formula & case & method & remark & log10 of the rate constant of the reaction from the adsorbed state in s⁻¹ (250 °C) \\
\hline
a-SiO$_2$ slab with 4.1 surface OH per nm² & reaction O-[C3H9Si]* + HfCp(NMe2)3 → O-Hf(C5H5)(NMe2)2* + [C3H9Si]NMe2 (HfCp(NMe2)3 = (cyclopentadienyl)tris(dimethylamido)hafnium) at a full inhibitor layer of (dimethylamino)trimethylsilane (bound by SiMe3(NMe2) + H* → SiC3H9* + C2H7N; 2.8 per nm²), lateral cell area 1.45 nm², under 10 Pa of gas & transition-state theory on HSE06-D3(BJ)//r2SCAN+rVV10 & not checked against measurements; an unconfirmed saddle; one patch of a glass that a learned potential made; the slab has a lower form; with estimated vibrations & -17.7 \\